Calculated properties

Compound	Symmetry	System	Method	Remark	Result
tetragonal Al2CrMn	P4/mmm	-	PET-OMat-S (machine-learned potential)	-	G_Hill 79.88 GPa; Young's modulus (Voigt–Reuss–Hill average) 193.9 GPa; stiffness matrix element C11 233.7 GPa; stiffness matrix element C12 30.52 GPa; stiffness matrix element C13 85.39 GPa; stiffness matrix element C33 150.2 GPa
tetragonal CaSr4Zn	P4/mmm	-	PET-OMAD-S (machine-learned potential)	-	G_Hill 10.51 GPa; Young's modulus (Voigt–Reuss–Hill average) 25.79 GPa; stiffness matrix element C11 35.65 GPa; stiffness matrix element C12 3.08 GPa; stiffness matrix element C13 10.14 GPa; stiffness matrix element C33 23.88 GPa
tetragonal BiOPSr4	I4mm	-	MACE-MPA-0+D3(BJ) (machine-learned potential)	-	G_Hill 25.36 GPa; Young's modulus (Voigt–Reuss–Hill average) 63.73 GPa; stiffness matrix element C11 78.18 GPa; stiffness matrix element C12 34.39 GPa; stiffness matrix element C13 21.29 GPa; stiffness matrix element C33 82.54 GPa
cubic Cu3MoTe4	P-43m	-	PET-OMat-S (machine-learned potential)	-	G_Hill 18.11 GPa; Young's modulus (Voigt–Reuss–Hill average) 44.41 GPa; stiffness matrix element C11 49.01 GPa; stiffness matrix element C12 16.02 GPa; stiffness matrix element C44 19.27 GPa; Poisson's ratio from the Hill-averaged bulk and shear moduli 0.226
TaF3Br	C2/m	-	rVV10	-	G_Hill 8.93 GPa; Young's modulus (Voigt–Reuss–Hill average) 23.12 GPa; Poisson's ratio from the Hill-averaged bulk and shear moduli 0.295
rhombohedral Cd3O6Y2	R3m	-	MACE-MPA-0 (machine-learned potential)	-	G_Hill 27.35 GPa; Young's modulus (Voigt–Reuss–Hill average) 75.48 GPa; stiffness matrix element C11 160.5 GPa; stiffness matrix element C12 107.6 GPa; stiffness matrix element C13 67.37 GPa; stiffness matrix element C33 147.8 GPa
tetragonal Ge3P4Pd	I-42m	-	SevenNet-l3i5 (machine-learned potential)	-	G_Hill 15.42 GPa; Young's modulus (Voigt–Reuss–Hill average) 43.42 GPa; stiffness matrix element C11 96.68 GPa; stiffness matrix element C12 71.81 GPa; stiffness matrix element C13 69.88 GPa; stiffness matrix element C33 94.59 GPa
monoclinic Pb8S5Se3	C2/m	ordered, space group C2/m, 46% unlike pairs	PET-OMat-S (machine-learned potential)	-	G_Hill 24.75 GPa; Young's modulus (Voigt–Reuss–Hill average) 63.47 GPa; configurational energy relative to the ordered Cm structure containing 42% unlike pairs -0.700 meV/atom; Poisson's ratio from the Hill-averaged bulk and shear moduli 0.282; longitudinal wave speed cL in a polycrystal 3.282 km s⁻¹; isotropic aggregate VS 1.808 km s⁻¹
tetragonal In4La2Pb2Rh	I4/mmm	lattice fixed to that of La2RhIn4Ge2	MACE-MPA-0 (machine-learned potential)	-	G_Hill 19.47 GPa; Young's modulus (Voigt–Reuss–Hill average) 54.89 GPa; stiffness matrix element C11 149.1 GPa; stiffness matrix element C12 81.27 GPa; stiffness matrix element C13 68.63 GPa; stiffness matrix element C33 174.9 GPa
rhombohedral SSbSc2	R-3m	-	MACE-MPA-0 (machine-learned potential)	-	G_Hill 44.43 GPa; Young's modulus (Voigt–Reuss–Hill average) 110.0 GPa; stiffness matrix element C11 113.2 GPa; stiffness matrix element C12 32.07 GPa; stiffness matrix element C13 53.51 GPa; stiffness matrix element C33 133.3 GPa
orthorhombic CdMg4S3Te2	Imm2	-	PBEsol	-	G_Hill 14.35 GPa; Young's modulus (Voigt–Reuss–Hill average) 39.16 GPa; Poisson's ratio from the Hill-averaged bulk and shear moduli 0.364; longitudinal wave speed cL in a polycrystal 4.391 km s⁻¹; isotropic aggregate VS 2.028 km s⁻¹
tetragonal Sr3Tl	P4/mmm	-	PET-OMat-S (machine-learned potential)	-	G_Hill 9.81 GPa; Young's modulus (Voigt–Reuss–Hill average) 24.26 GPa; stiffness matrix element C11 29.87 GPa; stiffness matrix element C12 9.96 GPa; stiffness matrix element C13 8.85 GPa; stiffness matrix element C33 24.03 GPa
tetragonal CrHf6Mn8V	I4/mmm	lattice fixed to that of Ti6VCrMn8	PET-OMat-S (machine-learned potential)	-	G_Hill 87.33 GPa; Young's modulus (Voigt–Reuss–Hill average) 238.0 GPa; stiffness matrix element C11 402.8 GPa; stiffness matrix element C12 270.6 GPa; stiffness matrix element C13 196.2 GPa; stiffness matrix element C33 468.6 GPa
monoclinic AgHgKS2	C2/m	-	SevenNet-l3i5 (machine-learned potential)	-	G_Hill 6.05 GPa; Young's modulus (Voigt–Reuss–Hill average) 16.66 GPa; Poisson's ratio from the Hill-averaged bulk and shear moduli 0.378; longitudinal wave speed cL in a polycrystal 2.534 km s⁻¹; isotropic aggregate VS 1.123 km s⁻¹; θD from the mean sound velocity 123.5 K
rhombohedral Ag3AuSe2	R32	-	SevenNet-l3i5 (machine-learned potential)	-	G_Hill 7.19 GPa; Young's modulus (Voigt–Reuss–Hill average) 20.57 GPa; stiffness matrix element C11 55.36 GPa; stiffness matrix element C12 40.22 GPa; stiffness matrix element C13 38.66 GPa; stiffness matrix element C33 126.9 GPa
orthorhombic Ta3W13	Amm2	-	PET-OMAD-S (machine-learned potential)	-	G_Hill 105.0 GPa; Young's modulus (Voigt–Reuss–Hill average) 278.9 GPa; Poisson's ratio from the Hill-averaged bulk and shear moduli 0.328; longitudinal wave speed cL in a polycrystal 4.647 km s⁻¹; isotropic aggregate VS 2.351 km s⁻¹; θD from the mean sound velocity 311.2 K
HfFeCd4	F-43m	-	SevenNet-l3i5 (machine-learned potential)	not the ground state	G_Hill 17.17 GPa; Young's modulus (Voigt–Reuss–Hill average) 47.05 GPa; stiffness matrix element C11 76.18 GPa; stiffness matrix element C12 52.57 GPa; stiffness matrix element C44 22.07 GPa; Poisson's ratio from the Hill-averaged bulk and shear moduli 0.370
orthorhombic Be2STe	Pmc21	-	MACE-MPA-0 (machine-learned potential)	-	G_Hill 43.18 GPa; Young's modulus (Voigt–Reuss–Hill average) 108.4 GPa; Poisson's ratio from the Hill-averaged bulk and shear moduli 0.256; longitudinal wave speed cL in a polycrystal 5.817 km s⁻¹; isotropic aggregate VS 3.334 km s⁻¹; θD from the mean sound velocity 413.3 K
monoclinic Hg8Se5Te3	Cm	-	r2SCAN+rVV10	-	G_Hill 8.17 GPa; Young's modulus (Voigt–Reuss–Hill average) 21.65 GPa; Poisson's ratio from the Hill-averaged bulk and shear moduli 0.325
hexagonal As2Ba3P	P-62m	-	r²SCAN	-	G_Hill 18.76 GPa; Young's modulus (Voigt–Reuss–Hill average) 48.20 GPa; stiffness matrix element C11 58.93 GPa; stiffness matrix element C12 28.39 GPa; stiffness matrix element C13 25.03 GPa
orthorhombic CdCu4HgI8	Amm2	-	PET-OMat-S (machine-learned potential)	-	G_Hill 8.70 GPa; Young's modulus (Voigt–Reuss–Hill average) 22.31 GPa; Poisson's ratio from the Hill-averaged bulk and shear moduli 0.282; longitudinal wave speed cL in a polycrystal 2.291 km s⁻¹; isotropic aggregate VS 1.262 km s⁻¹; θD from the mean sound velocity 128.8 K
tetragonal FeGa5Y	P4/mmm	-	PET-OMat-S (machine-learned potential)	-	G_Hill 53.63 GPa; Young's modulus (Voigt–Reuss–Hill average) 132.6 GPa; stiffness matrix element C11 153.0 GPa; stiffness matrix element C12 32.35 GPa; stiffness matrix element C13 53.45 GPa; stiffness matrix element C33 174.7 GPa
cubic OTi6Tl2	Fm-3m	-	SevenNet-0 (machine-learned potential)	-	G_Hill 29.67 GPa; Young's modulus (Voigt–Reuss–Hill average) 83.08 GPa; stiffness matrix element C11 158.3 GPa; stiffness matrix element C12 128.9 GPa; stiffness matrix element C44 47.34 GPa; Poisson's ratio from the Hill-averaged bulk and shear moduli 0.400
monoclinic Hf2Ni2Zn3	C2/m	-	MACE-MPA-0 (machine-learned potential)	-	G_Hill 55.93 GPa; Young's modulus (Voigt–Reuss–Hill average) 146.6 GPa; Poisson's ratio from the Hill-averaged bulk and shear moduli 0.310; longitudinal wave speed cL in a polycrystal 4.416 km s⁻¹; isotropic aggregate VS 2.315 km s⁻¹; θD from the mean sound velocity 310.9 K